HSE06, on the structure from r2SCAN, of the electrons alone, at long wavelengths predicts that the calcium titanium oxide CaTi₂O₅ (space group Cmcm, orthorhombic) has an optical birefringence from the HSE06 hybrid functional of 0.057 and a n_HSE06 of 2.152.
HSE06, on the structure from r2SCAN+rVV10, of the electrons alone, at long wavelengths gives BaSeO₃ (space group P2₁/m, monoclinic) an optical birefringence from the HSE06 hybrid functional of 0.096 and a n_HSE06 of 1.772.
HSE06, on the structure from r2SCAN, of the electrons alone, at long wavelengths predicts that Hf3SnO8 (space group P2) has an optical birefringence from the HSE06 hybrid functional of 0.062 and a n_HSE06 of 2.020.
HSE06, on the structure from r2SCAN, of the electrons alone, at long wavelengths predicts that the magnesium indium gallium oxide MgInGaO₄ (space group P4₁22, tetragonal) has an optical birefringence from the HSE06 hybrid functional of 0.001 and a n_HSE06 of 1.891.
HSE06, on the structure from r2SCAN+rVV10, of the electrons alone, at long wavelengths predicts that the indium selenide In₂Se₅ (space group C2/m, monoclinic) has an optical birefringence from the HSE06 hybrid functional of 1.113 and a n_HSE06 of 3.026.
HSE06, on the structure from r2SCAN, of the electrons alone, at long wavelengths gives Al₂GeO₄ (space group Ama2, orthorhombic) an optical birefringence from the HSE06 hybrid functional of 0.108 and a n_HSE06 of 1.742.
HSE06, on the structure from r2SCAN, of the electrons alone, at long wavelengths gives the zinc hafnium oxide ZnHfO₃ (space group R3̄c, rhombohedral) an optical birefringence from the HSE06 hybrid functional of 0.042 and a n_HSE06 of 2.022.
HSE06, on the structure from r2SCAN+rVV10, of the electrons alone, at long wavelengths predicts that Mg2Ga2Te2S3 (space group P-3m1) has an optical birefringence from the HSE06 hybrid functional of 0.188 and a n_HSE06 of 2.507.